Calculations on V_C^{0} (next to 2 Mo, 3 Ta and 1 W) in Ta2WMoC4 [Amm2] (simulation box of 24 atoms) with DFT (PBE) yield a density of states within about 0.4 eV of the Fermi level of 0.474 states/eV per atom.
With PBE+rVV10L, we obtain for ordered W0.5Mo0.5N [P3m1] a density of states within about 0.4 eV of the Fermi level of 0.398 states/eV per atom.
Calculations on Sr4Sn2BiSbP4 [Fmm2] with PBE+D3 yield a density of states within about 0.4 eV of the Fermi level of 0.310 states/eV per atom.
Calculations on Ir substituting for Co (site 2 of 2) in Co4NiSi10 [P-1] (1 in 8) with DFT (PBE) yield a density of states within about 0.4 eV of the Fermi level of 0.296 states/eV per atom.
With DFT-LDA, we obtain for Nb8CN5 [C222] a density of states within about 0.4 eV of the Fermi level of 0.419 states/eV per atom and an energy of mixing from Nb4N3 and Nb4C3 in the I4/mmm structure of 2.588 meV/atom.
With DFT-LDA, we obtain for Fe substituting for Cu in CuTi2S4 [I41/amd] (1 in 4) a density of states within about 0.4 eV of the Fermi level of 0.605 states/eV per atom, a spin polarisation near the Fermi level of -25.24 %, a net spin moment of the cell of 2.356 μB and a largest spin moment on one atom of 2.808 μB.
With revPBE, we obtain for Pt_Ir in A15 Mo3Ir (doped with 25% platinum) a density of states within about 0.4 eV of the Fermi level of 1.085 states/eV per atom.
With rSCAN, we obtain for Mg [Fm-3m] a density of states within about 0.4 eV of the Fermi level of 0.434 states/eV per atom.
With revTPSS, we obtain for WTi3C4 [C2/m] a density of states within about 0.4 eV of the Fermi level of 0.270 states/eV per atom.
With optB88-vdW, we obtain for PbSiGe2 [P-4m2] a density of states within about 0.4 eV of the Fermi level of 0.126 states/eV per atom.
With GFN1-xTB (tight binding), we obtain for NbMoS4 [P-6m2] (+3% biaxial strain in the (0001) plane) (remark: doubtful: it relaxed to a cell whose proportions differ from the given one's by over 8%) a density of states within about 0.4 eV of the Fermi level of 0.479 states/eV per atom.
Calculations on Zn_Ga in ordered Ga0.4Al0.6 [C2/m] (1 of 16 replaced) with DFT (PBE) (remark: doubtful) yield a density of states within about 0.4 eV of the Fermi level of 0.371 states/eV per atom.